RPBE run on (100) CuBiSeO surface in P4/nmm, film 5.9 angstroms in thickness (remark: doubtful: it includes the strain energy of another functional's geometry) finished: γ_surf = 0.3 J m-2
AM05 run on TeS₃ in Im3̄m, phosphorus-on-tellurium substitution (P_Te), site fraction 1/8 (remark: doubtful: it includes the strain energy of another functional's geometry) finished: energy of substitution = -0.5 eV
DFT (PBEsol) run on (110) AlCu₂Co₂ surface in Imm2, film 8.3 angstroms in thickness finished: workfunction = 4.8 eV
PBEsol+D3(BJ) run on Bi₂O₂Te, slab cut parallel to the (101) plane, ~8 Å thick, indexed on the ordered crystal's axes, outermost Bi replaced by La finished: calculated VBM–CBM gap = 1.2 eV
DFT (PBE) run on ordered Hf₀.₅Zr₀.₅O₂ in P2₁ finished: mean atomic volume = 12 Å3/atom
DFT (PBEsol) run on ordered Sn₀.₅Ge₀.₅O₂ in Pnc2 finished: low-frequency dielectric constant = 16
DFT (PBEsol) run on (010) Au₂O₃ surface in Fdd2, film 9.6 angstroms in thickness finished: γ_surf = 1.3 J m-2
PW91 run on (010) BaSbBr surface in Fdd2, film 12.8 angstroms in thickness finished: ionization potential (IP) = 3.3 eV
DFT-LDA run on GeBi₂Te₄ in R3̄m, isolated sheet, 2L finished: ionization potential (IP) = 4.9 eV
DFT (PBEsol) run on Sn₃TiS₄Te₂Se₂ in Cm (remark: doubtful) finished: mean atomic volume = 26 Å3/atom
PBE+D3(BJ) run on ordered PtS₀.₅SeTe₀.₅ in P3m1, arsenic-on-sulfur substitution (As_S), site fraction 1/4 finished: energy of substitution = 0.1 eV
DFT (PBE) run on Pb2TeO5 in C2/c, neutral O vacancy (site 2 of 3), 32-atom cell, from the pure elements (remark: doubtful: it includes the strain energy of another functional's geometry) finished: defect formation energy = 1.6 eV
DFT-LDA run on (001) diamond-cubic Ge surface in Fd3̄m, H-capped slab of thickness 5.8 Å finished: CBM depth below vacuum = 3.3 eV
HSE06 hybrid DFT run on EuO, (110) film, about 9 Å thick, with Gd for the outermost Eu finished: largest on-site spin moment = 7.069 μB
r2SCAN meta-GGA run on ordered Ta₀.₅Nb₀.₅C in P4/mmm finished: density ρ = 11.06 g/cc, mean nearest-neighbour (NN) spacing = 2.236 Å, average nearest-neighbor distance around Ta (CN = 6) = 2.236 Å, average nearest-neighbor distance around Nb (CN = 6) = 2.236 Å
DFT (PBE) run on (100) alpha-cristobalite GeO₂ surface, film 9.9 angstroms in thickness finished: ionization potential (IP) = 8.3 eV